| Compound | Space group | System | Method | Calculated energy gap [eV] |
|---|---|---|---|---|
| Au₂Cs₄PSb | Amm2 | - | DFT (PBEsol) | 0.9 |
| As₃Ba₂PRe₂Rh₂ | C2 | 4.5 GPa | DFT (r2SCAN) | 0.0 |
| HfMgO₇Si₂ | C2 | - | sX-LDA | 6.4 |
| Cs₂MgSe₄Sn | I4̄2m | with the lattice vectors of Cs₂MgSnTe₄ | WC | 1.6 |
| CrF₃Rb | C2/m | - | ωB97X | 8.0 |
| BaCuZn₃ | Pm3̄m | with the lattice vectors of BaPtZn₃ | hybrid DFT (HSE06) | 0.0 |
| AgCu₂Pt | Pmm2 | - | hybrid DFT (HSE06) | 0.0 |
| Co₄Nb₂Si₃ | P3̄m1 | with the lattice vectors of Nb₂Co₄Al₃ | hybrid DFT (HSE06) | 0.0 |